Computed values

alpha-quartz GeO2, Gd on Ge's site by DD-RSH-CAM (remark: this method missed its lab check on levels) → zero phonon line (electron capture at charge 0) 4.62 eV, relaxation energy (electron capture at charge 0) 1.67 eV, mean phonon energy (electron capture at charge 0) 58 meV, lower bound on the Huang Rhys factor (electron capture at charge 0) 28.7, classical barrier to nonradiative capture (electron capture at charge 0) 1.31 eV, emission peak if radiative (electron capture at charge 0) 2.95 eV
amorphous InGaO_x (In/Ga = 2/1), In atom (neighbours O at 2.05, 2.07, 2.25, 2.33, 2.42 and 2.45 Å; nearest metal Ga at 3.09 Å; 3.94 Å from the defect) at an O vacancy (charge +1; the missing O was bonded to 2 In and 1 Ga; nearest metals Ga at 1.8 Å, In at 2.1 Å, In at 2.3 Å, In at 3.2 Å and Ga at 3.3 Å) by DFT-r2SCAN (remark: not checked against measurements; a learned potential made the glass; the structure isn't a minimum in HSE06; it may ionize in a larger cell; this method's Ga and In couplings were 30 to 70% too small in two measured radicals; the isotropic part lacks core polarization; this form is never the stable one in HSE06) → isotropic ¹¹⁵In hyperfine coupling 172 MHz, principal ¹¹⁵In hyperfine value (smallest in size) 171 MHz, principal ¹¹⁵In hyperfine value (middle in size) 172 MHz, principal ¹¹⁵In hyperfine value (largest in size) 172 MHz
freestanding (101)-oriented nonpolar Pbcn HfO₂ thin film with a thickness of 8 cation layers, top and bottom surfaces each with 2 H₂O added per 41 Å², Miller indices of the 4.9 × 5.7 × 5.2 Å cell by r2SCAN+rVV10 (remark: not checked against measurements) → energy relative to the bulk monoclinic (P21/c) phase and free H2O at 0 K 262.6 meV per cation, energy of the crystal that it was cut from relative to the bulk monoclinic (P21/c) phase 120.4 meV per cation
one additional B atom incorporated in an amorphous Ti₃₅Si₂₂N₄₃ matrix, in one cell, at the most stable site, with nearby atoms Si 1.96, Si 1.99, Si 2.01, Si 2.28, Ti 2.45, Ti 2.73, Ti 2.78 Å away by DFT-r2SCAN (remark: a learned potential made the glass) → vibrational frequency of B in the fixed host (lowest of three modes) 354 cm⁻¹, vibrational frequency of B in the fixed host (middle of three modes) 647 cm⁻¹, vibrational frequency of B in the fixed host (highest of three modes) 757 cm⁻¹
amorphous InGaZnO4, Zn atom (neighbours O at 1.97, 1.97, 1.99 and 1.99 Å; nearest metal Zn at 2.84 Å; 4.66 Å from the defect) at an O vacancy holding one H (charge 0; as H on metal; the missing O was bonded to 1 In, 1 Ga and 2 Zn; nearest metals Ga at 2.0 Å, Zn at 2.2 Å, In at 2.3 Å, Zn at 2.4 Å and In at 3.5 Å) by LAK on r2SCAN geometries (remark: a learned potential made the glass; it may ionize in a larger cell; this form is never the stable one in HSE06) → net s spin on the atom (in its PAW sphere) 0.006 electrons, net p spin on the atom (in its PAW sphere) 0.003 electrons, net d spin on the atom (in its PAW sphere) 0.000 electrons
NNb (space group P6̄m2), Na diffusion by exchange with a vacancy, substitutional on the Nb site, paired with V_Nb by DFT-r2SCAN (remark: not checked against measurements; a structure wasn't relaxed in its final electronic state; activation energies built on it missed their lab check) → migration barrier (within the (001) plane) 2.66 eV, upper bound on the migration barrier (in all three dimensions) 3.85 eV, top of the highest hop in which the guest moves (above the lowest guest-vacancy pair) 0.64 eV
α-cristobalite SiO₂(101) with a single-silanol density of 4.9 nm⁻², band of the O-H stretch of weakly hydrogen-bonded OH bonded to Si (one mode per cell) at the reacting site before the step Y-O-H* + HfCl4 → Y-O-HfCl3* + HCl (earlier: YCp3 binds at O-H and loses Cp as CpH, then H2O replaces the grafted group's Cp with OH, releasing CpH (twice)), 1.6 nm² supercell by rev-vdW-DF2 (remark: not checked against measurements; one OH had gained or lost an atom beforehand, which the equation doesn't show) → infrared intensity (per cell, field normal to the surface) 13 km/mol
gas-phase dissociative ionization e⁻ + InMe2Ph → InMe2 + Ph⁺ + 2 e⁻ by CCSD(T)//ωB97X-D3(BJ) (remark: not checked against measurements) → thermochemical threshold energy at 0 K 11.51 eV
amorphous In-Ga oxide (In:Ga = 3:1), O atom (bonded to 4 In; 2.87 Å from the defect) at interstitial H (charge +1; as a hydroxyl; nearest metals In at 2.6 Å, In at 2.6 Å, In at 2.6 Å, In at 2.8 Å and In at 3.2 Å) by DFT-r2SCAN (remark: such values missed their lab check; a learned potential made the glass; includes a lasting rearrangement of the glass) → quadrupole coupling C_Q of ¹⁷O -2.82 MHz, field-gradient asymmetry η 0.37
thermal atomic layer deposition of Ru on Ru(101̄1) from Ru(dmbd)(CO)₃ and O₂, with the metal precursor dosed first, doses: 10 Pa for 2 s then 100 Pa for 10 s, with 5 s purges, dmbd: 2,3-dimethylbutadiene by a mean-field microkinetic model on r2SCAN+rVV10//rev-vdW-DF2 (worse than guessing on published processes) (remark: this model missed its lab check; the precursor already loosens a ligand as it lands; the model has no sink for the precursor's carbon, so any that stays limits growth; no sign that the precursor is stable; saturation is unsure, as dense layers rebuild the surface) → highest temperature of the ALD window (scanned from 50 to 400 °C) 400 °C
RhSi (space group Pnma), V in solid solution, chemical potentials bounded by the elemental phases or spontaneous vacancy formation, competing compounds not considered by DFT-r2SCAN (remark: this method missed its lab check; this route is in doubt) → equilibrium activation energy of diffusion by Rh vacancies, from its most stable site (Rh-rich) 6.63 eV, equilibrium activation energy of diffusion by Rh vacancies, from its most stable site (Si-rich) 4.03 eV
reaction acac* → CH3CCHC(CH3)O* + O* on Al/Cu-terminated η2-CuAl(001) (axes b < c < a), acac: acetylacetonate by RPBE//rev-vdW-DF2 → activation barrier from the adsorbed reactant 0.64 eV
amorphous Ta₂O₅ with 4.7×10¹⁴ OH/cm², reaction O-H* + AlCl3 → O-AlCl2* + HCl (first ligand exchange), surface cell area 1.27 nm² by rev-vdW-DF2//r2SCAN+rVV10 (remark: not checked against measurements; one patch of a glass that a learned potential made; other bonds change too) → adsorption energy before reaction (negative if bound) -2.66 eV
Si(OSiH₃)(CH₃)₂-OSiH₃ + H2O reaction (aqueous, NH₃-assisted, Si-O cleavage, low-k OSG cluster model), with 3 extra explicit water molecules and 1 M etchant, via an associative route by r2SCAN-D4/SMD//B3LYP-D4 (remark: this method missed its lab check) → Gibbs energy barrier at 25 °C (largest rise from the reactants or any minimum reached first) 81.1 kJ/mol, log10 of the Eyring rate per bond in s⁻¹ (25 °C, 1 mol/L of etchant) -1.4
CH₃CHI on the (110) surface of molybdenum precovered with 2.9 (CH₃)₃CN species per nm², 1.75 nm² surface supercell by optB88-vdW//rev-vdW-DF2 (remark: the same calculation in rev-vdW-DF2 missed its lab check on clean surfaces) → formation energy (against CH4(g), HI(g) and H2(g)) 2.34 eV
Al₂MgO₄ spinel, Ru-for-Mg substitution (Ru_Mg) by DD-RSH-CAM (remark: less sure for a partly filled d or f shell; a charge may not be stable; the host's gap may be too wide) → transition level above valence band (-1/-3) 9.06 eV, transition level below conduction band (-1/-3) 0.17 eV
amorphous In-Ga-Zn oxide (In:Ga:Zn = 4:1:1), In atom (bonded to 5 O and 1 H; to 6 O without the defect; 2.09 Å from the defect) at an O vacancy holding one H (charge +1; as H on metal; the missing O was bonded to 2 In, 1 Ga and 1 Zn; nearest metals Ga at 1.9 Å, In at 2.3 Å, Zn at 2.5 Å, In at 2.7 Å and In at 3.9 Å) by LAK on r2SCAN geometries (remark: such values missed their lab check, which had only other elements; a learned potential made the glass; the sign means little, as η is near 1) → quadrupole coupling C_Q of ¹¹⁵In -166 MHz
breaking of the silicon–silicon bond in Si(OH)₃-Si(GeH₃)₃ (a molecular model of SiGe) by the HF₂⁻ ion in water, with 3 extra explicit water molecules and 1 M etchant, via an associative route by PBE0-D3(BJ)/SMD//B3LYP-D4 (remark: this method missed its lab check; the vibrations don't confirm a saddle) → Gibbs energy of the second transition state relative to the separated reactants (Si-Si breaks, 25 °C) 38.5 kJ/mol
polar orthorhombic (Pca21) HfO2 with Y on 12.5% of the cation sites and compensating vacancies on 3.12% of the O sites, clamped to the polar phase's (001) plane at 0% biaxial strain, in its own lowest orientation, one quasi-random Hf28Y4O62 cell by DFT-PBEsol (remark: not checked against measurements) → energy relative to the polar Pca21 film 0.0 meV per formula unit
the aqueous cleavage of the Hf-O bond of Hf(OH)3-OHf(OH)3 (a cluster model of HfO2) by F⁻, 2 further explicit waters, etchant at 1 mol/L, a path on which the metal first binds the new group by ωB97M-V/C-PCM//B3LYP-D4 (remark: this method missed its lab check; the change with temperature is unreliable; the metal has fewer neighbors than in many solids, so may react far more easily than its film; the metal may hold too few waters; ωB97M-V's barriers on metals are below measured ones; forms with a further bridge, which can be much lower, were left out) → log10 of the Eyring rate per bond in s⁻¹ (80 °C, 1 mol/L of etchant) 3.2
freestanding (1̄11)-oriented monoclinic ZrO₂ (P21/c) thin film with a thickness of 6 cation layers, 2 Zr of the second cation layer replaced by Sc, with 1 O vacancy, per 44 Å² cell, no adsorbates by r2SCAN+rVV10 (remark: not checked against measurements; includes a move of the O vacancy to the surface) → solution energy (taking up bixbyite Sc2O3 and giving off monoclinic ZrO2) 0.435 eV per Sc, change on doping in the vacuum-level step (face near the dopants minus far face) -0.63 eV
the aqueous equilibrium [B(C2H4NO2)(OH)2] + C2H5NO2 ⇌ [B(C2H4NO2)(C2H5NO2)(OH)2], ligand, in any protonation state: glycinate by r2SCAN-D4/SMD//B3LYP-D4 with no outer waters (remark: not checked against measurements, and ωB97M-V/SMD's mean absolute error on binding constants is 9.3 log units) → log10 of the equilibrium constant at 25 °C -4.4
Ni(CH2CHCH2)2 adsorbed on Ni/Si-terminated NiSi(111) precovered with 5.2 I per nm², 1.16 nm² cell by r2SCAN+rVV10//rev-vdW-DF2 (remark: the same calculation in rev-vdW-DF2 missed its lab check on clean surfaces; the layer rearranges into a higher form than its reference, and a lower one may exist) → adsorption energy (negative if bound) -1.13 eV, change in adsorption energy from the clean surface (positive if weaker) 2.43 eV
amorphous oxide with a metal composition of In:Ga:Zn = 2:3:1, Ga atom (bonded to 4 O; 3.15 Å from the defect) at an O vacancy (charge 0; the missing O was bonded to 3 In; nearest metals In at 1.4 Å, In at 2.1 Å, In at 2.2 Å, Ga at 3.1 Å and Zn at 3.3 Å) by LAK on r2SCAN geometries (remark: such values missed their lab check; a learned potential made the glass) → quadrupole coupling C_Q of ⁷¹Ga -14.5 MHz
polar o-Hf₀.₅Zr₀.₅O₂ co-doped on the cation sublattice with Sr (6.25%) and W (6.25%), fully relaxed, one Hf₁₄Zr₁₄Sr₂W₂O₆₄ special quasirandom structure (SQS), single-domain, x_1 along the long axis and x_3 along P, with P referenced to fluorite by DFT-r2SCAN (remark: not checked against measurements) → elastic constant C11 274 GPa, elastic constant C22 357 GPa, elastic constant C33 356 GPa, elastic constant C23 117 GPa, elastic constant C13 82 GPa, elastic constant C12 104 GPa
ordered In₀.₇₅Al₀.₂₅As (space group P4̄3m), Cd-for-In substitution (Cd_In), chemically ordered alloy by DD-RSH-CAM (remark: this method missed its lab check) → highest stable charge 0.00 e, lowest stable charge -1 e
4H-SiC (space group P63mc), vacancy of Si next to interstitial O, on the quasi-cubic site of Si, net spin 1 μB at charge -1 and 0 μB at charge -2, in a metastable form at charge -1 by DD-r2SCAN (remark: the same atoms are lower as another defect; such values missed their lab check) → vertical emission energy if radiative (electron capture at charge -1) 0.30 eV, vertical photoionization energy (electron release from charge -2) 1.13 eV, vertical emission energy if radiative (hole capture at charge -2) 2.37 eV, vertical photoionization energy (hole release from charge -1) 3.20 eV
wurtzite Zn₀.₆₇Mg₀.₃₃O doped with In (4.17% of cation sites), charge-compensated by cation vacancies (2.08% of cation sites), fully relaxed, single Zn₂₉Mg₁₆In₂O₄₈ SQS by DFT-HSE06 (remark: not checked against measurements; functionals disagree widely) → electromechanical coupling kt² 34.2 %
β-Si3N4(0001) with 6.0 NH2 and 6.0 NH per nm², band of the less bonded N-H stretch of hydrogen-bonded NH2 bonded to Hf and Si (one mode per cell) at the reacting site before the step N-H* + N-HfCl3* → (N)2HfCl2* + HCl (earlier: HfCl4 binds at N-H and loses Cl as HCl), 1.5 nm² cell by rev-vdW-DF2 (remark: not checked against measurements) → infrared intensity (per cell, field normal to the surface) 0.3 km/mol
coherent, periodic (001) multilayer of perovskite-phase SrZrO₃ and BaZrO₃, 1/1 cation-plane stacking, stress-free, P21/m, pseudocubic a ≤ b by r2SCAN+rVV10 (remark: this method missed its lab check; its symmetry isn't settled) → soft-mode frequency along a 128 cm-1, soft-mode frequency along b 103 cm-1, soft-mode frequency along c 103 cm-1, soft-mode share of the ionic permittivity along a 0.39, soft-mode share of the ionic permittivity along b 0.20, soft-mode share of the ionic permittivity along c 0.23
the gas-phase protolysis ReCl5 + H2O2 → Re(OOH)Cl4 + HCl by PW6B95-D3(BJ)//ωB97X-D3(BJ) (remark: the same calculation in ωB97M-V missed its lab check on activation energies; strong spin-orbit coupling is left out) → activation enthalpy at 298 K (from separated reactants, triplet path) 15.4 kJ/mol
clean C54-TiSi₂(001), surface Ti atom (bonded to 8 Si, and to N of the adsorbate; 0.1 Å above the adsorbate-free surface's top heavy atom) beside intact adsorbed W(NtBu)2(NMe2)2, at a coverage of 0.64/nm² by r2SCAN+rVV10 (remark: the thin slab distorts; the surface is metastable, as it has a lower form; partly dissociated, with a bond stretched by over 18%; a bond of the surface opens) → shortest bond length Ti-Si 2.59 Å, longest bond length Ti-Si 3.05 Å, bond length Ti-N (to the adsorbate) 2.08 Å